We ran PBEsol on In2AlNAs2 in I-4m2, no. 119 and found that its single-crystal elastic constant C44 is 42.05 GPa, its Voigt-Reuss-Hill Poisson ratio ν_VRH is 0.314, its Vickers hardness (empirical model) is 5.075 GPa, its polycrystalline longitudinal elastic wave velocity v_l is 4.796 km s⁻¹, its v_t (polycrystal) is 2.498 km s⁻¹ and its Debye temperature Θ_D from the average sound velocity is 298.8 K.

When ordered Cs0.75Rb0.25ScS2 in R3m, no. 160 is calculated with PBEsol, the single-crystal elastic constant C44 is 24.97 GPa, the largest normal-mode wavenumber at the simulation cell's Brillouin-zone center is 321.1 cm^-1, the energy of mixing ΔE_mix (reference states: CsScS2 and RbScS2, both in space group R3m) is 3.273 meV atom⁻¹, the Voigt-Reuss-Hill Poisson ratio ν_VRH is 0.259, the polycrystalline longitudinal elastic wave velocity v_l is 4.785 km s⁻¹ and the v_t (polycrystal) is 2.727 km s⁻¹.

When CoAl5 in P-3m1, no. 164 is calculated with EAM (force field), the single-crystal elastic constant C44 is 30.53 GPa, the Voigt-Reuss-Hill Poisson ratio ν_VRH is 0.310, the polycrystalline longitudinal elastic wave velocity v_l is 5.920 km s⁻¹, the v_t (polycrystal) is 3.104 km s⁻¹ and the Debye temperature Θ_D from the average sound velocity is 413.1 K.

We ran MACE-MPA-0 (machine-learned potential) on La2Ru2SnSi in P4mm and found that its single-crystal elastic constant C44 is 18.13 GPa, its Voigt-Reuss-Hill Poisson ratio ν_VRH is 0.275, its polycrystalline longitudinal elastic wave velocity v_l is 3.671 km s⁻¹, its v_t (polycrystal) is 2.044 km s⁻¹ and its Debye temperature Θ_D from the average sound velocity is 237.2 K.

We ran SevenNet-l3i5 (machine-learned potential) on V2W in P-3m1, no. 164 and found that its single-crystal elastic constant C44 is 30.84 GPa, its Voigt-Reuss-Hill Poisson ratio ν_VRH is 0.419, its polycrystalline longitudinal elastic wave velocity v_l is 4.777 km s⁻¹, its v_t (polycrystal) is 1.782 km s⁻¹ and its Debye temperature Θ_D from the average sound velocity is 248.2 K.

When Nb2WCrC2 in P4mm is calculated with PET-OMat-S (machine-learned potential), the single-crystal elastic constant C44 is 124.0 GPa, the Voigt-Reuss-Hill Poisson ratio ν_VRH is 0.265, the polycrystalline longitudinal elastic wave velocity v_l is 6.774 km s⁻¹, the v_t (polycrystal) is 3.833 km s⁻¹ and the Debye temperature Θ_D from the average sound velocity is 547.0 K.

When A-type lanthanum oxide is calculated with r2SCAN, the single-crystal elastic constant C44 is 63.76 GPa, the Voigt-Reuss-Hill Poisson ratio ν_VRH is 0.343, the polycrystalline longitudinal elastic wave velocity v_l is 5.214 km s⁻¹, the v_t (polycrystal) is 2.547 km s⁻¹ and the Debye temperature Θ_D from the average sound velocity is 335.0 K. In experiments on it, the Debye temperature is 433 K.

We ran Stillinger-Weber (force field) on CdZn5Se4S2 in P31m and found that its single-crystal elastic constant C44 is 31.58 GPa, its largest normal-mode wavenumber at the simulation cell's Brillouin-zone center is 432.2 cm^-1, its Voigt-Reuss-Hill Poisson ratio ν_VRH is 0.308, its polycrystalline longitudinal elastic wave velocity v_l is 5.027 km s⁻¹, its v_t (polycrystal) is 2.648 km s⁻¹ and its Debye temperature Θ_D from the average sound velocity is 312.0 K.

We ran PET-OMAD-S (machine-learned potential) on ZrTiPd in P4/mmm and found that its single-crystal elastic constant C44 is 74.31 GPa, its Voigt-Reuss-Hill Poisson ratio ν_VRH is 0.340, its polycrystalline longitudinal elastic wave velocity v_l is 4.970 km s⁻¹, its v_t (polycrystal) is 2.447 km s⁻¹ and its Debye temperature Θ_D from the average sound velocity is 315.2 K.

When Y3Au2Al7 in R-3m, no. 166 is calculated with MACE-MPA-0 (machine-learned potential), the single-crystal elastic constant C44 is 46.18 GPa and the Voigt-Reuss-Hill Poisson ratio ν_VRH is 0.278.

We ran PET-OMAD-S (machine-learned potential) on Zr6Ga2Al in P-62m and found that its single-crystal elastic constant C44 is 47.35 GPa, its Voigt-Reuss-Hill Poisson ratio ν_VRH is 0.349, its polycrystalline longitudinal elastic wave velocity v_l is 4.673 km s⁻¹, its v_t (polycrystal) is 2.251 km s⁻¹ and its Debye temperature Θ_D from the average sound velocity is 276.1 K.

We ran rev-vdW-DF2 on Sn2GeBr6 in P-31m, no. 162 and found that its single-crystal elastic constant C44 is 6.36 GPa, its Voigt-Reuss-Hill Poisson ratio ν_VRH is 0.299 and its hole effective mass (harmonic mean over directions) is 0.713 m0.

When WPt5 in R32, no. 155 is calculated with EAM (force field), the single-crystal elastic constant C44 is 27.94 GPa, the Voigt-Reuss-Hill Poisson ratio ν_VRH is 0.411, the polycrystalline longitudinal elastic wave velocity v_l is 3.745 km s⁻¹, the v_t (polycrystal) is 1.458 km s⁻¹ and the Debye temperature Θ_D from the average sound velocity is 196.6 K.

We ran SevenNet-l3i5 (machine-learned potential) on Zr2PdAl2 in P4/mbm, no. 127 (remark: doubtful: the cell is unstable against strain in DFT) and found that its single-crystal elastic constant C44 is 55.08 GPa, its Voigt-Reuss-Hill Poisson ratio ν_VRH is 0.328, its polycrystalline longitudinal elastic wave velocity v_l is 5.180 km s⁻¹, its v_t (polycrystal) is 2.622 km s⁻¹ and its Debye temperature Θ_D from the average sound velocity is 328.3 K.

When In2TeSe in R-3m is calculated with PET-MAD-S 1.6 (machine-learned potential), the single-crystal elastic constant C44 is 20.41 GPa, the Voigt-Reuss-Hill Poisson ratio ν_VRH is 0.325, the polycrystalline longitudinal elastic wave velocity v_l is 3.268 km s⁻¹, the v_t (polycrystal) is 1.665 km s⁻¹ and the Debye temperature Θ_D from the average sound velocity is 183.5 K.

When ordered SnAs0.8P0.2 in I4/mmm, no. 139 is calculated with PET-MAD-S 1.6 (machine-learned potential), the single-crystal elastic constant C44 is 28.08 GPa, the Voigt-Reuss-Hill Poisson ratio ν_VRH is 0.274, the polycrystalline longitudinal elastic wave velocity v_l is 4.230 km s⁻¹, the v_t (polycrystal) is 2.362 km s⁻¹ and the Debye temperature Θ_D from the average sound velocity is 273.6 K.

When Ca2AuGa in Fm-3m, no. 225 is calculated with PBEsol, the single-crystal elastic constant C44 is 38.07 GPa, the Voigt-Reuss-Hill Poisson ratio ν_VRH is 0.290, the polycrystalline longitudinal elastic wave velocity v_l is 3.650 km s⁻¹, the v_t (polycrystal) is 1.983 km s⁻¹ and the Debye temperature Θ_D from the average sound velocity is 231.2 K.

We ran r2SCAN on FePt4Pd in P4/mmm, no. 123 (remark: doubtful) and found that its single-crystal elastic constant C44 is 82.00 GPa, its Voigt-Reuss-Hill Poisson ratio ν_VRH is 0.357, its polycrystalline longitudinal elastic wave velocity v_l is 4.353 km s⁻¹, its v_t (polycrystal) is 2.052 km s⁻¹ and its Debye temperature Θ_D from the average sound velocity is 280.1 K.

When stannite-type silver zinc tin sulfide is calculated with MACE-MPA-0 (machine-learned potential), the single-crystal elastic constant C44 is 24.53 GPa, the Voigt-Reuss-Hill Poisson ratio ν_VRH is 0.355, the polycrystalline longitudinal elastic wave velocity v_l is 4.004 km s⁻¹, the v_t (polycrystal) is 1.899 km s⁻¹ and the Debye temperature Θ_D from the average sound velocity is 221.7 K.

We ran r2SCAN on ordered MgS0.5Te0.5 in P3m1, no. 156 and found that its single-crystal elastic constant C44 is 14.41 GPa, its Voigt-Reuss-Hill Poisson ratio ν_VRH is 0.338, its polycrystalline longitudinal elastic wave velocity v_l is 4.669 km s⁻¹, its v_t (polycrystal) is 2.309 km s⁻¹ and its Debye temperature Θ_D from the average sound velocity is 254.9 K.

When Y2FeAl6 in Fm-3m, no. 225 is calculated with r2SCAN (remark: doubtful), the single-crystal elastic constant C44 is 17.42 GPa, the largest normal-mode wavenumber at the simulation cell's Brillouin-zone center is 357.4 cm^-1, the max. atomic spin moment m_s is 2.133 μB, the local orbital moment on the most magnetic species is 0.050 μB, the Voigt-Reuss-Hill Poisson ratio ν_VRH is 0.318 and the polycrystalline longitudinal elastic wave velocity v_l is 5.797 km s⁻¹.

When RuIr2NiAl4 in P4mm, no. 99 is calculated with MACE-MPA-0 (machine-learned potential), the single-crystal elastic constant C44 is 118.2 GPa, the Voigt-Reuss-Hill Poisson ratio ν_VRH is 0.281, the polycrystalline longitudinal elastic wave velocity v_l is 6.006 km s⁻¹, the v_t (polycrystal) is 3.317 km s⁻¹ and the Debye temperature Θ_D from the average sound velocity is 464.9 K.

We ran PET-OMAD-S (machine-learned potential) on SrLaAg2Ge2 in P-3m1 (remark: doubtful: it relaxed to a cell whose proportions differ from the given one's by over 8%) and found that its single-crystal elastic constant C44 is 27.91 GPa, its Voigt-Reuss-Hill Poisson ratio ν_VRH is 0.260, its polycrystalline longitudinal elastic wave velocity v_l is 3.853 km s⁻¹, its v_t (polycrystal) is 2.195 km s⁻¹ and its Debye temperature Θ_D from the average sound velocity is 252.9 K.

When PtCuGa4 in P4/mmm, no. 123 is calculated with SevenNet-l3i5 (machine-learned potential), the single-crystal elastic constant C44 is 11.61 GPa, the Voigt-Reuss-Hill Poisson ratio ν_VRH is 0.444, the polycrystalline longitudinal elastic wave velocity v_l is 3.233 km s⁻¹, the v_t (polycrystal) is 1.027 km s⁻¹ and the Debye temperature Θ_D from the average sound velocity is 134.5 K.

When In2Al5P2As5 in R3m is calculated with PET-MAD-S 1.6 (machine-learned potential), the single-crystal elastic constant C44 is 31.41 GPa, the Voigt-Reuss-Hill Poisson ratio ν_VRH is 0.270 and the Vickers hardness (empirical model) is 5.494 GPa.

We ran MACE-MPA-0 (machine-learned potential) on In2Ga2Al3N7 in R3m, no. 160 and found that its single-crystal elastic constant C44 is 67.16 GPa, its Voigt-Reuss-Hill Poisson ratio ν_VRH is 0.277 and its Vickers hardness (empirical model) is 12.63 GPa.

We ran SevenNet-0 (machine-learned potential) on V7Rh in I4/mmm, no. 139 and found that its single-crystal elastic constant C44 is 18.71 GPa, its Voigt-Reuss-Hill Poisson ratio ν_VRH is 0.443, its polycrystalline longitudinal elastic wave velocity v_l is 5.736 km s⁻¹, its v_t (polycrystal) is 1.842 km s⁻¹ and its Debye temperature Θ_D from the average sound velocity is 261.8 K.

When RbCdSbBr6 in P312, no. 149 is calculated with PBEsol, the single-crystal elastic constant C44 is 5.20 GPa, the Voigt-Reuss-Hill Poisson ratio ν_VRH is 0.338, the polycrystalline longitudinal elastic wave velocity v_l is 2.118 km s⁻¹, the v_t (polycrystal) is 1.049 km s⁻¹ and the Debye temperature Θ_D from the average sound velocity is 104.9 K.

We ran PET-OMat-S (machine-learned potential) on CaRuB in P4/nmm, no. 129 and found that its single-crystal elastic constant C44 is 26.81 GPa and its Voigt-Reuss-Hill Poisson ratio ν_VRH is 0.131.

We ran MACE-MPA-0 (machine-learned potential) on Co2Ga3 in P-3m1, no. 164 and found that its single-crystal elastic constant C44 is 55.26 GPa and its Voigt-Reuss-Hill Poisson ratio ν_VRH is 0.289.

When Zr2Pd2AlSb in I-42d is calculated with SevenNet-l3i5 (machine-learned potential), the single-crystal elastic constant C44 is 34.82 GPa, the Voigt-Reuss-Hill Poisson ratio ν_VRH is 0.369, the polycrystalline longitudinal elastic wave velocity v_l is 4.940 km s⁻¹, the v_t (polycrystal) is 2.251 km s⁻¹ and the Debye temperature Θ_D from the average sound velocity is 273.7 K.

We ran PET-MAD-S 1.6 (machine-learned potential) on Mg2Sc2Ag3Zn in P-4m2, no. 115 and found that its single-crystal elastic constant C44 is 44.45 GPa and its Voigt-Reuss-Hill Poisson ratio ν_VRH is 0.320.